Simulation summary

crystal; symmetry; system; theory; remark; result; measured
L12 Pd₃Fe; -; -; HSE06; -; "average DOS within approximately ±0.4 eV of the Fermi level 0.358 states/eV per atom; spin polarization near the Fermi level -36.39 %; largest on-site spin moment 3.822 μ_B"; ordered moment = 2.86 μB (Cu3Au type, for Fe)
tetragonal ZrCuGe₂; No. 129; substitutional silicon on the germanium site (4-fold site), sublattice concentration 1/16; PBEsol; -; average DOS within approximately ±0.4 eV of the Fermi level 0.383 states/eV per atom; -
tetragonal Y₂RuCo; No. 123; -; vdW-DF-C09; -; average DOS within approximately ±0.4 eV of the Fermi level 0.927 states/eV per atom; -
Sc6BSe5; C2/m; neutral Se interstitial, 36-atom cell; LDA; -; average DOS within approximately ±0.4 eV of the Fermi level 0.418 states/eV per atom; -
L10 TiAl; -; -; LAK; -; average DOS within approximately ±0.4 eV of the Fermi level 0.776 states/eV per atom; -
NbSi3C4; Pm; Ge substituting for C (site 1 of 8), 1 in 16; mBEEF; -; average DOS within approximately ±0.4 eV of the Fermi level 0.190 states/eV per atom; -
trigonal HfTaNb; No. 156; substitutional vanadium on the niobium site, sublattice concentration 1/9; r²SCAN+D3(BJ)-ATM+SOC; -; average DOS within approximately ±0.4 eV of the Fermi level 1.220 states/eV per atom; -
W2Sb3; C2/m; -; SOGGA; -; average DOS within approximately ±0.4 eV of the Fermi level 0.486 states/eV per atom; -
Au; -; -; r2SCAN; -; average DOS within approximately ±0.4 eV of the Fermi level 0.278 states/eV per atom; -
Ti6FeIn2; P-62m; neutral Ti interstitial, 27-atom cell; HSE03; -; average DOS within approximately ±0.4 eV of the Fermi level 0.814 states/eV per atom; -
A15 Cr3Rh; Pm-3n; Co substituting for Rh, 1 in 8; r2SCAN; doubtful: the cells may be in different spin or electronic states, so their differences needn't come from the stated change; "average DOS within approximately ±0.4 eV of the Fermi level 0.704 states/eV per atom; spin polarization near the Fermi level -0.49 %; net spin magnetisation per cell 1.905 μ_B; largest on-site spin moment 2.626 μ_B"; -
monoclinic ZrSeTe; No. 11; substitutional bromine on the tellurium site, Br doping level: 25%; rVV10; -; average DOS within approximately ±0.4 eV of the Fermi level 0.419 states/eV per atom; -
rhombohedral CuGePSe; No. 160; neutral germanium monovacancy, supercell of 28 atoms; optB88-vdW; -; average DOS within approximately ±0.4 eV of the Fermi level 0.389 states/eV per atom; -
trigonal Ti₃SiCN; No. 164; neutral carbon monovacancy, supercell of 48 atoms; r2SCAN; -; average DOS within approximately ±0.4 eV of the Fermi level 0.382 states/eV per atom; -
Mn5Si3-type Y₅Si₃; -; substitutional cadmium on the silicon site, sublattice concentration 1/18; HSEsol; -; average DOS within approximately ±0.4 eV of the Fermi level 0.475 states/eV per atom; -
tetragonal CoPt₉Cu₂; No. 123; -; PBEsol; -; "average DOS within approximately ±0.4 eV of the Fermi level 1.019 states/eV per atom; spin polarization near the Fermi level -20.05 %; largest on-site spin moment 1.981 μ_B"; -
rhombohedral Sc₂BiTe; No. 160; neutral tellurium monovacancy, supercell of 28 atoms; HSE03; -; average DOS within approximately ±0.4 eV of the Fermi level 0.591 states/eV per atom; -
tetragonal MgAgCu₂; No. 119; neutral copper-on-silver antisite, supercell of 32 atoms; r²SCAN+SOC; -; average DOS within approximately ±0.4 eV of the Fermi level 0.283 states/eV per atom; -
Rh4ZnGe2; P4/mmm; -; BEEF-vdW; -; average DOS within approximately ±0.4 eV of the Fermi level 0.363 states/eV per atom; -
hexagonal ZrPtAl; No. 190; -; HSE03; -; average DOS within approximately ±0.4 eV of the Fermi level 0.338 states/eV per atom; -
Ba2Pt3CuGe4; C222; -; PBEsol; -; average DOS within approximately ±0.4 eV of the Fermi level 0.508 states/eV per atom; -
tetragonal PtAl₈; No. 139; substitutional iridium on the platinum site, sublattice concentration 1/8; PBEsol; -; average DOS within approximately ±0.4 eV of the Fermi level 0.399 states/eV per atom; -
tetragonal Ir₃Cu; No. 123; substitutional rhodium on the iridium site (next to 12 Ir), Rh doping level: 16.7%; LDA; -; average DOS within approximately ±0.4 eV of the Fermi level 0.884 states/eV per atom; -
orthorhombic W₂MoAl; No. 40; -; LDA; -; average DOS within approximately ±0.4 eV of the Fermi level 0.401 states/eV per atom; -